LiVSeS2 (space group Cm) by AM05 (remark: doubtful: it includes the strain energy of another functional's geometry) => mixing energy relative to LiVSe3 and LiVS3 in the Cm structure -10.37 meV atom⁻¹